Computed values

Compound  Space group  System  Method  Remark  Effective mass of electrons [mₑ]
ordered GaI₀.₅Br₀.₅  C2/m  -  vdW-DF-C09  doubtful  0.13
HfSeCl₂  R3m  -  HSE06  -  0.62
CaCd₃Se₂Te₂  P3m1  -  PBEsol  -  0.11
ordered Cd₀.₅Hg₀.₂₅Zn₀.₂₅Te  Cm  strained +3% in shear between [001] and [010]  PBEsol  doubtful: the gap is so narrow that the bands may be inverted  0.03
BaCaHf2O6  Fm-3m  -  r²SCAN  -  0.51
Li3AuS2  R32  -  PBEsol  -  0.62
C₁₀H₆Se₂  P-1  -  rVV10  -  1.33
GaAl4BP6  Cm  -  optB88-vdW  -  0.36
CsTlMnCl4Br2  I-4m2  -  PBEsol  -  0.71
MgZn3S3Te  P3m1  -  MS-B86bl  -  0.20
TeSeO4  Ima2  -1.5% biaxial strain in the (100) plane  PBEsol  -  0.44
MnTiF6  Fm-3m  -1% biaxial strain in the (111) plane  PBEsol  doubtful  2.49